Task: estimate the r²SCAN+rVV10 result for neutral antisite Sr on the In sublattice (14-fold site) in intermetallic SrIn5 in P6/mmm, No. 191 (supercell size: 36 atoms, chemical potential limit: Sr-rich) (remark: doubtful).
Answer: energy of formation -1.66 eV

Q: What does LDA give for MgNiSi in Pnma?
A: The D(E) averaged from about 0.4 eV below to about 0.4 eV above E_F is 0.362 states/eV per atom.

Task: estimate the HSE06 result for a (110)-oriented surface of SnCoGe (tin cobalt germanide) in F-43m, No. 216 (thickness t = 14.5 Å).
Answer: E_vac − E_F 4.65 eV

Task: estimate the PBE0 result for BeZnGe2N4 in Ama2, No. 40.
Answer: calculated energy band gap 3.81 eV